{"compound": "Ho₄Ga₂AlSi₂", "space_group": "Amm2", "method": "r2SCAN meta-GGA", "formation energy [eV/atom]": -0.78}
{"compound": "Ba₃MoS₆", "space_group": "P1", "method": "r2SCAN meta-GGA", "formation energy [eV/atom]": -1.70}
{"compound": "Sb2TeSe2", "space_group": "R-3m", "method": "vdW-DF-cx", "formation energy [eV/atom]": -0.18}
{"compound": "BaAu₂S₂", "space_group": "I4₁/amd", "method": "r2SCAN meta-GGA", "formation energy [eV/atom]": -1.10}
{"compound": "AuIrO₄", "space_group": "P2₁/c", "method": "r2SCAN meta-GGA", "formation energy [eV/atom]": -0.42}
{"compound": "Mn₂HfTe₄", "space_group": "P2/m", "method": "r²SCAN+rVV10", "formation energy [eV/atom]": -0.70}
{"compound": "Sr₂Mg₃ZnP₄", "space_group": "C2/m", "method": "LAK", "formation energy [eV/atom]": -1.05}
{"compound": "Cu4SnO4", "space_group": "P4/mmm", "method": "r²SCAN+rVV10", "formation energy [eV/atom]": -0.71}
{"compound": "Sn2Ge", "space_group": "P42/ncm", "method": "r2SCAN meta-GGA", "formation energy [eV/atom]": 0.04}
{"compound": "Mo₂SiO₇", "space_group": "P2", "method": "r²SCAN+rVV10", "formation energy [eV/atom]": -2.37}
{"compound": "Na₃Ni₂O₆", "space_group": "C2/m", "method": "r2SCAN meta-GGA", "formation energy [eV/atom]": -1.13}
{"compound": "Ta₄Si", "space_group": "C2/m", "method": "r2SCAN meta-GGA", "formation energy [eV/atom]": -0.30}
{"compound": "BaTa₃GaN", "space_group": "Cmcm", "method": "r2SCAN meta-GGA", "formation energy [eV/atom]": -0.58}
{"compound": "CrFe₃As₃", "space_group": "Cmcm", "method": "r²SCAN+rVV10", "formation energy [eV/atom]": -0.08}
{"compound": "Hf₂Co₃IrIn₂", "space_group": "Pn-3m", "method": "r2SCAN meta-GGA", "formation energy [eV/atom]": -0.42}
{"compound": "Lu₆CdSnO₁₂", "space_group": "R3", "method": "HSE06 hybrid DFT", "formation energy [eV/atom]": -3.08}